{"compound": "Hf₃FePt₁₂", "space_group": "P4/mmm", "system": "V_Pt (q = 0) (site 5 of 5), 32-atom cell", "method": "rMS-RPBEl", "density of states within about 0.4 eV of the Fermi energy [states/eV per atom]": 0.417, "spin polarization P close to the Fermi level [%]": -14.61, "total magnetization of the cell [μ_B]": 9.428, "largest atomic spin magnetic moment [μ_B]": 3.563}
{"compound": "MoAs₂", "space_group": "C2/m", "system": "Ca_Mo, 25% Ca", "method": "DFT (LDA)", "density of states within about 0.4 eV of the Fermi energy [states/eV per atom]": 0.340}
{"compound": "NbPd5Ag2", "space_group": "I4/mmm", "method": "DFT (r2SCAN)", "density of states within about 0.4 eV of the Fermi energy [states/eV per atom]": 0.441}
{"compound": "Ta₂NbW₆Al₃", "space_group": "Immm", "method": "DFT (LDA)", "density of states within about 0.4 eV of the Fermi energy [states/eV per atom]": 0.899}